Computed values

Cs2SnI6 double perovskite was studied in N12, where its E_f equals -0.91 eV per atom.
Within hybrid DFT (HSE06), cubic ordered Nb3Al0.5Ga0.5 (Pm-3) is found to have an E_f of -0.26 eV per atom.
Within DFT (PBEsol), tetragonal Sr2ZrO2Se2 (I4/mmm) is found to have an E_f of -2.59 eV per atom.
Within DFT (r2SCAN), TaNi2 (Cmmm) is found to have an E_f of -0.11 eV per atom.
rhombohedral BaCaPCl (R3m) was studied in RPA@r2SCAN, where its E_f equals -1.86 eV per atom.
Hf8NiCo3 (P4/mmm) was studied in DFT (PBEsol), where its E_f equals -0.27 eV per atom.
Within DFT-LDA, orthorhombic ordered Rb2Zr0.5Ti0.5As2 (I222) (remark: doubtful: it includes the strain energy of another functional's geometry) is found to have an E_f of -0.63 eV per atom.
Within rev-vdW-DF2, orthorhombic AgCuS (Ima2) is found to have an E_f of -0.12 eV per atom.
trigonal HfPt2S2Se4 (P3m1) was studied in PET-OMat-S (machine-learned potential) (remark: doubtful: it includes the strain energy of another functional's geometry), where its E_f equals -0.73 eV per atom.
Si5Se7 (C2/m) was studied in DFT-LDA (remark: doubtful: it includes the strain energy of another functional's geometry), where its E_f equals -0.19 eV per atom.
Within r2SCAN+rVV10, tetragonal InPtAu6 (I4/mmm) (remark: doubtful: it includes the strain energy of another functional's geometry) is found to have an E_f of -0.12 eV per atom.
tetragonal Hf5Se4 (I4/m) was studied in DFT (r2SCAN), where its E_f equals -1.06 eV per atom.
monoclinic Ag3AuIn5Sn3 (Cm) was studied in hybrid DFT (HSE06), where its E_f equals -0.05 eV per atom.
trigonal CoNiIn2 (P3m1) was studied in DFT (PBEsol), where its E_f equals 0.37 eV per atom.
Within DFT (PBEsol), CaPb2Hf3O9 (Cmmm) is found to have an E_f of -2.85 eV per atom.
Within OFR2, MgIrRuMnC (Pmmm) (remark: not the ground state) is found to have an E_f of -0.09 eV per atom.